HSE gives the (110) silicon diselenide surface (space group No. 14) (top layer Se, then Se and SiSe₂, from the bulk band edges) an ionization potential of 6.76 eV.
r2SCAN with HSE06 band edges gives an O self-interstitial in yttrium oxyfluoride (space group No. 14) a zero phonon line (electron capture at charge 0) of 4.28 eV and a relaxation energy (electron capture at charge 0) of 4.55 eV.